{"formula": "Sc4Zr2Sn3C3", "sg": "C2/c", "case": "119Sn Mössbauer spectrum", "xc": "r2SCAN meta-GGA", "average isomer shift relative to CaSnO3 or SnO2 [mm/s]": 2.18}